DFT results

With r²SCAN+rVV10, we obtain for the etch step (*Si)GeH3 → *SiH + GeH2(g) (GeH2 leaving; once the site has reacted with 2 H2) on Si0.5Ge0.5(100)-(2×1), with one H on each dimer atom (at the Ge that starts bonded to H at 1.53, H at 1.53, H at 1.54 and Si at 2.39 Å, whose 1.53 Å bond breaks, whose 2.39 Å bond breaks, 1.22 nm² cell) (remark: may include the relief of strain in an etched pit; one random arrangement of the alloy) a change in supercell dipole along the outward surface normal, from the pre-reaction surface to the post-reaction surface free of gaseous products of 0.02 e Å.
Calculations on a surface Si atom (bonded to 4 Ni and Si, and to Cl of the adsorbate; 0.1 Å above the adsorbate-free surface's top heavy atom) beside reacted SiMe3Cl (split into C3H9Si (on Si) and Cl (on Si)) on clean NiSi(010) (Pnma setting, b the shortest axis) (surface coverage 0.89 nm⁻²) with r²SCAN on r²SCAN+rVV10 geometries (remark: the thin slab distorts; the surface is metastable, as it has a lower form; other products may be lower) yield a Q_Bader of Si (ground state) of 0.86 e and a final-state Bader charge of Si, including the core-hole charge of 0.08 e.
Calculations on the Cd_Ga–Hᵢ complex in GaP (charge 0, C3v symmetry, local vibrational mode: the highest of 4, mainly a stretch of P-H) with PBEsol at r²SCAN's lattice yield a harmonic mode frequency ω (64-site supercell, Brillouin zone sampled at one point) of 2433 1/cm.
With ωB97M-V//r²SCAN+rVV10, we obtain for dicobalt hexacarbonyl tert-butylacetylene adsorbed on hydroxylated monoclinic HfO2(-111), with 2.3 terminal OH and 2.3 bridging OH per nm² (coverage 0.76 × 10¹⁴ cm⁻², molecular state) (remark: not checked against measurements) an E_slab+ads − E_slab − E_ads,free of -1.25 eV.
Calculations on cyclo[C(C(CH)(CH₃))CHCHC(CH₃)CHCH]* + O* → cyclo[C(C(C)(CH₃))CHCHC(CH₃)CHCH]* + OH* on Ru(0001) with optB88-vdW//rev-vdW-DF2 (remark: not checked against measurements) yield a ΔEr (each adsorbed species calculated separately) of 0.50 eV.
With DD-RSH-CAM, we obtain for Cu_Ti in cubic SrTiO₃ (remark: this method missed its lab check on levels) a spectral width of the emission at T = 300 K (e⁻ capture, initial q = -1) of 0.83 eV.
With LDA, we obtain for AlN:Zn,Mo (6.25 and 2.08 cat%, respectively), layered hexagonal structure with the layers fixed flat (fully relaxed Al₄₄Zn₃MoN₄₈ supercell, one special quasi-random structure) (remark: not checked against measurements) a unit-cell dimension a of 3.283 Å and a unit-cell edge c of 4.157 Å.
Calculations on B4-type GaN with 25% of its cation sites occupied by Sc, columnar dopant ordering along the c axis (free of stress, Ga₃₆Sc₁₂N₄₈ per cell, coherent 180° polarization switching through the hexagonal layered form) with r2SCAN (remark: not checked against measurements) yield a transition-state energy for polarization switching, relative to the initial polar state of 289.2 meV per formula unit and an energy of the polarization-reversed state with respect to the starting state, for a fixed dopant arrangement of -0.1 meV per formula unit.
Calculations on the gas-phase ligand exchange AlF3 + AlH(CH3)2 → AlHF2 + Al(CH3)2F with ωB97M-V//ωB97X-D3(BJ) (remark: not checked against measurements) yield a reaction enthalpy ΔHr (298 K) of -33.2 kJ/mol, a ΔGr at 1 bar and 100 °C of -37.1 kJ/mol, a ΔGr at 1 bar and 200 °C of -38.1 kJ/mol, a ΔGr at 1 bar and 300 °C of -39.1 kJ/mol and a ΔGr at 1 bar and 400 °C of -40.1 kJ/mol.
Calculations on an O atom (bonded to 2 In and 1 Ga; to 1 In and 2 Ga without the defect; 3.20 Å from the defect) at an O vacancy (charge 0; the missing O was bonded to 1 In, 1 Ga and 2 Zn; nearest metals Zn at 1.5 Å, Ga at 2.0 Å, Zn at 2.3 Å, In at 2.9 Å and Ga at 3.3 Å) in a-InGaZnO₄ with HSE06 on r²SCAN geometries (remark: such values missed their lab check; a learned potential made the glass) yield a C_Q (e²qQ/h) of ¹⁷O of 5.56 MHz.
Calculations on the reaction Hf(NMe2)4 → Hf(NMe2)3* + NMe2* (Hf(NMe2)4 = tetrakis(dimethylamido)hafnium) at a full inhibitor layer of thiophene (bound by thiophene → C4H4S*; 2.7 per nm²) on bare (110) face of tungsten (1.48 nm² supercell, gas pressure 10 Pa) with transition-state theory on r²SCAN+rVV10 (remark: not checked against measurements; other bonds change too; the product can fall back, so it assumes a further step that takes 1 s; with estimated vibrations) yield a log10 of the net rate per site in s⁻¹ at 150 °C, ignoring competing reactions of -14.5, a log10 of the net rate per site in s⁻¹ at 250 °C, ignoring competing reactions of -13.1 and a log10 of the net rate per site in s⁻¹ at 350 °C, ignoring competing reactions of -12.6.
Calculations on a single Ru interstitial in H-free a-SiOC containing 9% C (in charge state -1, EF = (E_VBM + E_CBM)/2, averaged over the most favourable site per cell) with DD-PBE0 on r²SCAN geometries (remark: not checked against measurements; the glass is a bond-switching model) yield a solution energy (atomic Ru reference) of -0.40 eV.
With scalar-relativistic r²SCAN, we obtain for a free pair of neutral neon and rubidium atoms (lowest electronic state found, positive when Rb carries the partial positive charge) a μ(R = 0.5 Å) of 3.27 D, a μ(R = 0.6 Å) of 2.57 D, a μ(R = 0.7 Å) of 0.74 D, a μ(R = 0.8 Å) of 1.38 D, a μ(R = 0.9 Å) of 1.20 D and a μ(R = 1 Å) of 0.76 D.
Calculations on Al₀.₆₇Sc₀.₃₃N with 18.8% cation-site Ti doping compensated by 6.25% cation-site vacancies in the layered-hexagonal (h-BN-type) phase, layers held planar (fully relaxed Al₂₀Sc₁₆Ti₉N₄₈ supercell, one special quasi-random structure) with r2SCAN (remark: not checked against measurements) yield a total energy relative to the wurtzite structure of 11.9 meV per formula unit.
Calculations on CHCCCH₂CHCO_ads on rhodium (211) with r²SCAN+rVV10//rev-vdW-DF2 (remark: the same calculation in rev-vdW-DF2 missed its lab check; the slab's lower magnetic state isn't used) yield a reaction energy to form it from the gases CH₄, H₂O and H₂ of 6.56 eV.
With r2SCAN, we obtain for an O atom (bonded to 1 In and 2 Ga; 3.98 Å from the defect) at interstitial H (charge -1; as H on metal; nearest metals In at 1.8 Å, In at 1.9 Å, Ga at 2.8 Å, Ga at 3.0 Å and Ga at 3.7 Å) in amorphous In-Ga-O with In:Ga = 3:1 (remark: such values missed their lab check; a learned potential made the glass; usually not the lowest form at this charge) a C_Q (e²qQ/h) of ¹⁷O of -5.11 MHz and an EFG asymmetry parameter η of 0.54.
Calculations on antipolar orthorhombic (Pbca) HfO2 with Be on 3.12% of the cation sites and compensating vacancies on 1.56% of the O sites (stress-free, one quasi-random Hf31BeO63 cell) with r2SCAN (remark: not checked against measurements) yield a minimum pseudocubic lattice parameter of 5.022 Å, an intermediate pseudo-cubic cell parameter of 5.049 Å and a pseudocubic long-axis length of 5.225 Å.
With B2GP-PLYP-D3(BJ)//ωB97X-D3(BJ), we obtain for the gas-phase dissociative electron attachment e⁻ + AlMe2(NEtMe) → AlMe(NEtMe) + CH3⁻ (remark: not checked against measurements) a thermochemical threshold at 0 K of 3.54 eV.
With r2SCAN, we obtain for the As_Si–B_C complex in 4H-SiC (4H polytype, charge 0, on the C site with 4 Si at 1.89 Å and the Si site with 4 C at 1.89 to 1.90 Å, atom: B with 3 Si at 1.92 to 1.93 Å and 1 As at 1.93 Å, part of the defect) a QTAIM atomic charge of B in the ground state of -1.72 e.
With transition-state theory on ωB97M-V//r²SCAN+rVV10, we obtain for ethanol adsorbed on AlN(0001), with NH2 on three in four of the top Al atoms and NH3 on the rest (1.00 nm² cell, gas at 10 Pa) (remark: not checked against measurements; the polar slab has an unscreened field) a lg θeq for molecular adsorption at 250 °C, with no reactions considered of -8.3.
Calculations on Hᵢ in monoclinic ZrO₂ (q = +1, without phonon-carrier scattering, orientational average) with PBEsol (partly with r²SCAN force constants) + T-matrix and Boltzmann transport (remark: the same calculation in r2SCAN missed its lab check on dopants that give free carriers; the defect's scattering is probably a little low; the host's anharmonic force constants fit less well than usual) yield a threshold defect concentration (10% decrease in lattice thermal conductivity κ_lat, 300 K) of 3.1e+20 cm^-3.
Calculations on the (32-51) twin-matrix interface in HCP hafnium with LAK + Landauer transport (remark: the same calculation in r2SCAN missed its lab check) yield an area-normalized resistance of 2.09 fΩ m², a mean electron reflection probability of 51.6 % and a conductance per area from the Landauer formula of 0.2470 ×10¹⁵ S/m².
With RPBE on r²SCAN geometries, we obtain for Ru on Ti's site in Ti2AlC in P63/mmc (remark: not checked against measurements) an E_sol(Ru), μ_Ru = E_bulk(Ru), μ_Ti = E_bulk(Ti) of 1.13 eV.
Calculations on ZrO₂, tetragonal, S.G. P42/nmc, cation sites 6.25% La and 6.25% Ta (εxx = εyy = 0% referred to the polar phase's (001) plane, this phase's own lowest-energy orientation, one SQS realization, Zr₂₈La₂Ta₂O₆₄) with r2SCAN (remark: not checked against measurements) yield a minimum pseudocubic lattice parameter of 5.108 Å, an intermediate pseudo-cubic cell parameter of 5.131 Å and a pseudocubic long-axis length of 5.309 Å.